BaSrO4 (Cmmm, orthorhombic) | DFT-PBEsol (remark: doubtful: the cell and its end members may not have kept one structure) | enthalpy of mixing ΔH_mix from the I4/mmm end members BaO2 and SrO2: 28.52 meV per atom
Ba3SrO8 (Immm, orthorhombic) | DFT-r2SCAN (remark: doubtful: the cell and its end members may not have kept one structure) | enthalpy of mixing ΔH_mix from the I4/mmm end members BaO2 and SrO2: 14.16 meV per atom